Crystal	Symmetry	Case	Functional	Remark	Result
reaction Al(hfac)* → Al* + hfac* on Al-terminated θ-CuAl2(001) precovered with 8.2 F per nm²	-	1.83 nm² cell, hfac: hexafluoroacetylacetonate	rev-vdW-DF2	the barrier may be too high, as the path starts above the reactants' lowest state; the surface itself rearranges; the layer rearranges into a higher form than its reference, and a lower one may exist; may include a further rebuilding of the surface	TS Al···C distance (bond cleavage) 2.21 Å; rigid-slab imaginary frequency at the first-order saddle point, given as a positive number 42 cm^-1; net charge on the adsorbate at the saddle point (Bader partitioning) -2.71 e; zero-point energy correction to the forward activation energy -0.10 eV
amorphous indium gallium zinc oxide with an atomic ratio of In:Ga:Zn = 4:1:1	-	O atom (bonded to 1 In, 1 Ga and 1 Zn; 3.66 Å from the defect) at interstitial H (charge -1; as a hydroxyl; nearest metals In at 2.6 Å, In at 2.7 Å, In at 2.8 Å, Zn at 3.2 Å and In at 3.2 Å)	r2SCAN	such values missed their lab check; a learned potential made the glass; it may ionize in a larger cell; metals trap two of the electrons, and in HSE06 such forms are almost never as stable as charge +1	nuclear quadrupole coupling constant C_Q of ¹⁷O 5.64 MHz; ηQ 0.22
monoclinic ZrO2	P21/c	Al on Zr's site next to interstitial H, charge -1, spin 1/2, about C1 symmetry, nucleus: H with 1 O at 0.97 Å, part of the defect, 2.6 Å from the atom with the most spin	PBEsol on HSE06 geometries	this charge is never the stable one	isotropic ¹H HFCC a_iso 2.90 MHz; ¹H anisotropic hyperfine constant b (A∥ = a + 2b) 1.62 MHz; Voronoi spin population of the atom 0.007 electrons
clean (001) surface of GaAs in the c(4×4)β structure	-	reaction Sb(CH3)3(g) → Sb(CH3)2* + CH3* (dissociative adsorption) at the two atoms of one dimer (bare As and bare As), central dimer of the block, 1.28 nm² surface cell	RPBE//r²SCAN+rVV10	r2SCAN+rVV10 missed its lab check on barriers; one fragment hasn't reached its own site; other bonds change too	reverse reaction barrier 1.12 eV
(B, Gd) co-doped layered hexagonal AlN with 4.17% B and 4.17% Gd on the cation sites, layers held flat	-	fully relaxed, single Al44B2Gd2N48 SQS	HSE06 on r²SCAN+rVV10 geometries	not checked against measurements; 4f levels left out	valence-band-edge shift from the wurtzite phase, referenced to the anions 1.28 eV; CBM relative to wurtzite CBM (aligned at the anions) -0.05 eV
bare Pt(111)	-	B atom (in BCl2; bonded to 2 Cl, and to 2 Pt of the surface) of the adsorbed product of the step BCl3 → BCl2* + Cl*, coverage 0.94 per nm²	RPBE ΔSCF on r²SCAN+rVV10 geometries	not checked against measurements; the program warned about the relaxation's electronic state; the product may have lower forms	work-function-corrected B 1s binding energy shift vs. B with 3 bonded Cl neighbours in BCl3 vapour (Φ of the adsorbate-free surface added) -3.95 eV
amorphous Al2O3 film on amorphous SiO2	-	O atom (bonded to 3 Al at 1.77 to 1.85 Å; 2.0 Å from the defect's centre; 1.6 Å into the amorphous Al2O3 from the interface) at an O vacancy with added 2 H (charge +2; 3.0 Å into the amorphous Al2O3 from the interface) in a stack	r²SCAN ΔSCF on HSE06 geometries	atoms' shifts narrowly missed their lab check; one small model of the interface	O 1s BE shift vs. the same atom without the defect 2.09 eV
amorphous Ga-Zn-O with Ga:Zn = 5:1	-	Ga atom (bonded to 4 O; to 5 O without the defect; 3.67 Å from the defect) at an O vacancy (charge +2; the missing O was bonded to 3 Ga and 1 Zn; nearest metals Zn at 2.3 Å, Ga at 2.4 Å, Ga at 2.5 Å, Ga at 2.6 Å and Ga at 3.2 Å)	r2SCAN	not checked against measurements; a learned potential made the glass; includes a lasting rearrangement of the glass; without the cell's charged background, about 0.2 eV higher per unit of positive charge; with the core hole its sign may differ	ΔEB(Ga 1s, initial state) with respect to the pristine-film Ga average 0.17 eV; initial-state Ga 1s core-level shift (CLS) from the same atom's binding energy in the pristine structure -0.10 eV
monoclinic HfO2(-111) bearing 2.3 terminal OH, 2.3 bridging OH and 2.3 H2O per nm² (hydroxylated)	-	reaction O-H* + WF6 → O-WF5* + HF (first ligand exchange), simulation cell of area 1.31 nm²	RPBE//r²SCAN+rVV10	not checked against measurements; other bonds change too	reaction energy from separated reactants to separated products 0.57 eV
pristine Ni(111)	-	ordered monolayer of the thiol C12H23F3S (R-SH → RS* + ½ H2, R = 12,12,12-trifluorododecyl), surface density 3.21 molecules per nm², 1 in each cell	rev-vdW-DF2	-	count of tail torsion angles in the gauche state 0 per cell; average number of bonds between adsorbate and surface, Nb 3 per molecule; mean bonding distance between sulfur in the molecule and nickel in the surface 2.20 Å
initially clean InP(110) after adsorption of 8.2 O atoms per nm²	-	cell area 1.47 nm²	RPBE//r²SCAN+rVV10	a rebuilt layer, which a real surface needn't reach; r2SCAN+rVV10 missed its lab check on level shifts	vacuum level offset between the modified and unmodified surfaces (modified minus unmodified), referenced to the bulk-like region of the slab 0.10 eV
the aqueous cleavage of the Zr-O bond of Zr(OH)3-OSi(OH)3 (a cluster model of a silicate of Zr) by H3PO4	-	3 further explicit waters, etchant at 1 mol/L, a path on which the metal first binds the new group	LC-ωPBE-D3(BJ)/SMD//B3LYP-D4	this method missed its lab check; includes the metal's uptake of water; the metal may hold too few waters; forms with a further bridge, which can be much lower, were left out	ΔG of the product complex vs. separated reactants (25 °C) -59.3 kJ mol⁻¹
TiN(001)/amorphous Al2O3/TiN(001) with an excess of 5.2 O atoms nm⁻²	-	O atom (bonded to 1 Si at 1.71 Å and 2 Al at 2.00 Å; bonded to the added Si; 3.8 Å into the amorphous Al2O3 from the electrode's outer plane) at Si on Al's site (2.2 Å into the amorphous Al2O3 from the electrode's outer plane) in a stack	LAK ΔSCF on r²SCAN geometries	atoms' shifts narrowly missed their lab check; one small model of the interface; the stack has a lower, rebuilt form	O 1s BE shift vs. the same atom without the defect 0.68 eV
gas-phase protolysis Hf(N(CH3)2)3Cp + HCl → Hf(N(CH3)2)2CpCl + HN(CH3)2	-	-	PBE0-D3(BJ)//ωB97X-D3(BJ)	the same calculation in ωB97M-V missed its lab check on transition metals' reaction enthalpies	ΔHr(T = 298 K) -117.0 kJ mol⁻¹
Ru(0001), with a quarter layer of O in hcp hollows (2×2)	-	band of the C-H stretch of CH3 bonded to Al and Ru (the higher in wavenumber of 2 such; one mode per cell) at the reacting site after the step AlMe3 → AlMe2* + Me*, 1.0 nm² cell	PBEsol	not checked against measurements; the product may have lower forms	IR band intensity per simulation cell (electric field along the surface normal) 1.1 km/mol
a-Si3N4 surface at coverages of 4.3 nm⁻² for NH2 and 4.3 nm⁻² for NH	-	etch step (*N)SiF3 + HF(g) + NH3(g) → *NH + NH3(g) + SiF4(g) (HF breaking the last Si-N back bond, with NH3 as the proton's relay; once the site has reacted with 2 HF), Si site with initial Si-F bond lengths of 1.58, 1.58 and 1.58 Å and Si-N of 1.67 Å, cleavage of the 1.67 Å bond, 1.16 nm² surface cell	rev-vdW-DF2//r²SCAN+rVV10	r2SCAN+rVV10 missed its lab check on barriers; its edge-sharing tetrahedra may be unusually reactive; one patch of a glass that a learned potential made; one site of one small amorphous model; the surface is metastable, as it has a lower form	barrier height referenced to an intermediate 0.69 eV; barrier height relative to the separated reactants -0.63 eV; backward barrier from a reaction intermediate 0.41 eV; overall energy barrier (largest increase from any state to a subsequent one, including desorption) 1.22 eV
the reaction Si2H6* + I* → SiH3SiH2* + HI* on Si-terminated Mo3Si(110) precovered with 5.9 I per nm²	-	1.35 nm² cell	r²SCAN+rVV10//rev-vdW-DF2	the same calculation in rev-vdW-DF2 missed its lab check on clean surfaces' barriers; it may split as it lands; the barrier may be too high, as the path starts above the reactants' lowest state; the layer rearranges into a higher form than its reference, and a lower one may exist	activation energy relative to the separately adsorbed reactants 1.42 eV
wurtzite GaN	No. 186	defect pair of a silicon-on-gallium substitution and a manganese-on-gallium substitution (Si_Ga–Mn_Ga), charge state 0, Cs symmetry	HSE06 at r²SCAN's lattice	-	average distance between the defect Si atom and 4 neighboring N atoms 1.777 Å
cubic ZnS	-	sulfur-on-zinc antisite defect (S_Zn), net spin moment: 0 μB for charge +2, 1 μB for charge +1	DD-r²SCAN	the spin is unsure; a lower electronic state was found; such values missed their lab check	Eem for electron capture at q = +2 (vertical, if radiative) 2.27 eV; E_opt (vertical), hole photoionization to the valence band from charge +2 1.66 eV
a free-standing (100) film of 6 cation layers cut from polar orthorhombic (Pca21) ZrO2	-	polar axis c, 1×2 cell, bare, doped with 1 Al for Zr and 1 F for O per 51 Å² cell, dopants in the outermost cation layer	r²SCAN on r²SCAN+rVV10 geometries	not checked against measurements; the doped film is only metastable	incorporation energy per Al (corundum-type α-Al2O3 and HF → monoclinic ZrO2 and H2O) -1.530 eV per Al; vacuum-level offset of the doped film minus that of the undoped film (dopant-side face relative to the opposite face) 0.79 eV
substitutional Ta on the Hf site in freestanding 1T-HfS2 monolayer	-	-	rev-vdW-DF2	depends on the cell's size; such values missed their lab check	acceptor ionization energy (0/-1) 1.29 eV; charge-state transition level (0/-1) under the CBM -0.07 eV; absolute (0/-1) transition level (vacuum level = 0) -5.23 eV
bare rutile TiO2(110)	-	ordered monolayer of the carboxylic acid C12H24O2 (R-COOH → RCOO* + H*, R = undecyl, H* on a surface anion), surface density 5.23 molecules per nm², 2 in each cell	r²SCAN+rVV10 on rev-vdW-DF2 geometries	not checked against measurements; sensitive to the slab's thickness; not every molecule is bonded to the surface; protons moved, so the layer isn't quite the equation's product	ΔE_rxn per molecule (vs uncoated surface + gas, negative if favourable) -2.31 eV
Si(111) with each topmost Si atom capped by a single H	-	band of the skeletal bend at Mo bonded to Cl, two O and Si (mixed with the motion of the slab's own bonds; one mode per cell) at the reacting site after the step Si-H* + MoO2Cl2 → Si-MoO2Cl* + HCl, simulation cell of 1.2 nm²	r²SCAN+rVV10	the product may have lower forms; less sure, as it couples to atoms that were held	share of the assigned vibration in the band 60 %
layered hexagonal (held flat) AlN with Mg on 16.7% of the cation sites and Ti on 16.7% of the cation sites	-	clamped to the wurtzite phase's (0001) plane at -2% biaxial strain, one quasi-random Al32Mg8Ti8N48 cell	r²SCAN+rVV10	-	cell volume per cation 19.03 Å^3; c/a lattice parameter ratio 1.444; σin-plane, mean (+ tensile, − compressive) -44.3 GPa